Calculated properties

With SevenNet-l3i5 (machine-learned potential), we obtain for a neutral gold monovacancy (4-fold site) in rhombohedral Au4GeP10 [R3m] (30-site supercell, all Δμ = 0 relative to the elemental phases) a formation enthalpy of 0.55 eV.